Simulation summary

the gas-phase dissociative ionization e⁻ + SiH2FI → SiHFI⁺ + H + 2 e⁻ | B2GP-PLYP-D3(BJ)//ωB97X-D3(BJ) (remark: not checked against measurements) | thermodynamic threshold (T = 0 K) 11.46 eV
TiN (100), bare, MoF6 adsorbed on a full inhibitor layer of butanal (bound by butanal → C4H7O* + ½ H2; 5.6 per nm²), simulation cell cross-section 1.78 nm² | r²SCAN+rVV10 (remark: it binds more strongly between the inhibitors; the adsorbed precursor is ionized, so this holds only at about one per cell) | shortest F–H distance between the molecule and an inhibitor (F in the molecule, H in the inhibitor) 2.38 Å | z(Mo, precursor) − z(top heavy atom, undisturbed layer) 0.4 Å | adsorbate net charge from Bader analysis -0.73 e
amorphous InGaZnO4 with a low mass density of 5.24 g cm⁻³, In atom (with a share of the trapped electrons; neighbours O at 2.06, 2.11 and 2.13 Å; nearest metal In at 2.86 Å; 5.0 Å from the defect) at interstitial H (charge -1; as a hydroxyl; nearest metals Zn at 2.4 Å, In at 2.6 Å, In at 3.0 Å, Ga at 3.2 Å and Ga at 3.2 Å) | r²SCAN ΔSCF (remark: not checked against measurements; a learned potential made the glass; metals trap two of the electrons, and in HSE06 such forms are almost never as stable as charge +1; includes a lasting rearrangement of the glass; without the cell's charged background, about 0.2 eV higher per unit of positive charge) | ΔEB(In 3d) with respect to the pristine-film In average -0.06 eV
gas-phase dissociation CoCp(CO)(PH3)⁺ → CoCp(CO)⁺ + PH3 | ωB97M-V//ωB97X-D3(BJ) (remark: not checked against measurements; the double hybrid and the other functionals disagree; a ground state's spin is unsure) | ΔE_diss(0 K) 1.77 eV
hydroxylated α-cristobalite SiO2(101) with 4.9 single silanols per nm², reaction O-SiMe2(NMe2)* + H → O-SiMe2(NMeCH2)* + H2 (hydrogen abstraction by a radical; following O-H* + SiMe2(NMe2)2 → O-SiMe2(NMe2)* + HNMe2; the grafted Si is bonded to one O of the surface), periodic surface cell, 1.63 nm² | r²SCAN+rVV10 (remark: not checked against measurements) | adsorption energy before reaction (negative if bound) -0.05 eV | reaction energy ΔE, separated reactants → separated products -0.46 eV | energy of the adsorbed products relative to the separated reactants, before desorption -0.48 eV | desorption energy of the gaseous product 0.03 eV
slab model of the orthorhombic Pca21 Hf0.5Zr0.5O2 (010) surface (free-standing, 4 cation layers), c-axis polarization, plane-by-plane Hf/Zr alternation, top and bottom each with 2 × (2 F in place of one O) per 27 Å² cell | r²SCAN+rVV10 (remark: not checked against measurements; it may have no barrier to the lower form; only metastable) | specific surface energy (mean of both faces, relative to the crystal and free HF and H2O at 0 K) -0.89 J/m^2 | relative energy (references: monoclinic P21/c bulk, free HF and free H2O, 0 K) -332.0 meV per cation | ΔE per O → 2 F exchange vs. the bare slab (HF in, H2O out, negative if favorable) -2.550 eV | energy relative to the most stable structure found for this film 175 meV per cation | magnitude of the vacuum-level offset between the two faces 2.10 eV | Δ(E_vac − E_VBM) relative to the bare film (bulk VBM, mean of the two faces) 1.20 eV
a-HfO2 with a surface OH coverage of 6.7 per nm², reaction [C4H9S]* + Hf(MeCp)2Me(OMe) → Me* + [C4H9S]Hf(MeCp)2(OMe) (Hf(MeCp)2Me(OMe) = methoxo(methyl)bis(methylcyclopentadienyl)hafnium) at a full inhibitor layer of butanethiol (bound by BuSH + OH* → C4H9S* + H2O; 3.3 per nm²), less one molecule per cell,, lateral cell area 1.19 nm², under 10 Pa of gas | transition-state theory on rev-vdW-DF2//r²SCAN+rVV10 (remark: not checked against measurements; one patch of a glass that a learned potential made; with estimated vibrations) | log10 of net reaction events per site per second at 150 °C, disregarding competing reactions -13.6 | log10 of net reaction events per site per second at 250 °C, disregarding competing reactions -11.8 | log10 of net reaction events per site per second at 350 °C, disregarding competing reactions -10.6
gaseous Fe(dmbd)(CO)2, name: dicarbonyl(2,3-dimethylbutadiene)iron | ωB97X-D3(BJ) (remark: a ground state's spin is unsure) | shortest center-to-ligand Fe-C distance 1.839 Å | longest Fe(center)–C(ligand) distance 2.114 Å | carbon–iron–carbon angle 116 degrees | smallest C-Fe-dmbd angle 114 degrees | largest C-Fe-dmbd angle 130 degrees
wurtzite GaN [P63mc], interstitial N next to interstitial N, charge +1, spin 1/2, about C1 symmetry, nucleus: Ga with 4 N at 1.93 to 1.94 Å, 2.72 Å from the atom with the most spin | PBEsol on HSE06 geometries (remark: the isotropic part lacks core polarization) | isotropic hf interaction constant a of ⁶⁹Ga 67.4 MHz | Ga-69 dipolar hyperfine constant A_dip (A∥ = A_iso + 2A_dip) 4.19 MHz
an adlayer of acac on Rh(211), 1.07 nm² cell, acac: acetylacetonate | rev-vdW-DF2 | work function at a coverage of 3.7 per nm² 4.75 eV | q_Bader per adsorbate (average, 3.7 nm⁻²) -0.43 e | work function at a coverage of 4.7 per nm² 4.77 eV | q_Bader per adsorbate (average, 4.7 nm⁻²) -0.44 e
polar orthorhombic (Pca21) HfO2 with 25% Zr on the cation sites, the dopants filling adjacent cation planes in turn, normal to the a axis, mechanically free, Hf24Zr8O64 cell, homogeneous polarization reversal along the pathway through the tetragonal polymorph | HSE06 on r²SCAN+rVV10 geometries | calculated bandgap energy (at the transition state) 6.12 eV
I* + NH3* → HI* + NH2* on Si-terminated TaSi2(10-12) | harmonic transition-state theory on r²SCAN+rVV10//rev-vdW-DF2 (remark: the same calculation in rev-vdW-DF2 missed its lab check on barriers; the surface itself rearranges) | log10 of the forward rate coefficient in s⁻¹ per surface site at 200 °C, for unit coverages of the reactants -1.6 | log10 of the forward rate coefficient in s⁻¹ per surface site at 300 °C, for unit coverages of the reactants 1.0 | log10 of the forward rate coefficient in s⁻¹ per surface site at 400 °C, for unit coverages of the reactants 2.8
bcc Mo(100) with one adsorbed S atom per cell, 159 Å² surface cell | r²SCAN + Boltzmann transport (remark: this method missed its lab check; the bare face reconstructs in this cell) | fraction of drift momentum lost in surface scattering, 1 - p (0 if specular) 0.719 | excess resistivity × film thickness per surface, thick-film limit 9.20 μΩ cm nm | cross section for diffuse scattering per defect 13.6 Å² | surface-defect resistivity increase times thickness, referred to the clean surface, per 1 nm⁻² of defects 1.74 μΩ cm nm
HI adsorbed on bare Co(0001), coverage 1.19 per nm², reacted: split into I (on Co) and H (on Co), 1 I-H bond opened | rev-vdW-DF2 (remark: the same calculation in r2SCAN+rVV10 missed its lab check; other products may be lower) | reactive adsorption energy relative to the gas-phase molecule (negative = exothermic) -2.63 eV
surface-bound CH on the (110) facet of tungsten, cell cross-section 1.14 nm^2 | rev-vdW-DF2 | work function at a coverage of 14.1 per nm² 4.33 eV | q_Bader per adsorbate (average, 14.1 nm⁻²) -0.85 e
clean GaAs(110) slab, C atom (bonded to 3 H and C) of intact adsorbed EtOH, surface coverage 0.74 nm⁻² | PBEsol ΔSCF on r²SCAN+rVV10 geometries (remark: not checked against measurements) | core-level C 1s binding-energy shift (relative to C bonded to 3 H and C in gaseous EtOH) -0.39 eV